formula, symmetry, case, method, "adsorption energy of H2O by a learned potential, on a structure that it relaxed and DFT didn't [eV]", "adsorption energy of NH3 by a learned potential, on a structure that it relaxed and DFT didn't [eV]", "adsorption energy of H2O less that of NH3 by a learned potential, on a structure that it relaxed and DFT didn't [eV]"
Fe3Co4Si, No. 139, "(114) face, slab: large", "learned potential, on a structure that it relaxed and DFT didn't", -0.56, -0.98, 0.425